DFT results

AuAg₃In (R3m), biaxially strained by -1.5% in the (0001) plane / rSCAN (remark: doubtful) / electronic density of states near the Fermi level (within about 0.2 eV): 0.316 states/eV per atom
Ba₂Ti₂Fe₂As₄O (I4/mmm), [001], [110] shear strain component = +6.75% / DFT (PBEsol) / calculated E_gap: 0.0 eV; vs observed: unstrained Ba2Ti2Fe2As4O (I4/mmm): band gap 0 eV (a metal, no gap)
Si4CGe3 (Pm), +3.6% uniaxial strain along [001], other dimensions held / GFN1-xTB (tight binding) / elastic strain energy: 13.73 meV per atom / uniaxial stress (tension positive): 5.811 GPa
Hf2PtS5Se, sheet, +1% uniaxial strain in its plane, at right angles to a shortest lattice vector / HSE06@PBE / calculated min. direct gap: 2.102 eV